DFT results

According to HSE06 on r2SCAN geometries, heavily doped InGaZnO4 (R3m) in which 3.1×10²¹ germanium atoms per cm³ replace 25% of the zinc atoms (Ga/Zn layer-ordered crystal, periodic neutral dopants, pristine r2SCAN cell, no SOC) (remark: not checked against measurements) has a folding-corrected band slope dE/dk at the Fermi surface relative to the undoped band's of 1.16, a fraction of spectral weight remaining in the unfolded band at the Fermi surface (FS) of 80 %, a projection of the band onto Ge atoms at the Fermi surface of 8.5 % and a pre-doping band weight on the replaced atom at E_F of 2.0 %. According to r2SCAN, the P63mc phase of ZnO incorporating 2.6×10²¹ H atoms per cm³ in place of 6.25% of its O atoms (neutral impurities periodically arranged on sites of 3m symmetry, undoped crystal's r2SCAN cell dimensions, no spin-orbit interaction) (remark: not checked against measurements; another form is close in energy, and other methods may prefer it; the mass is rough, as the band is strongly mixed) has a folding-corrected band slope dE/dk at the Fermi surface relative to the undoped band's of 0.51.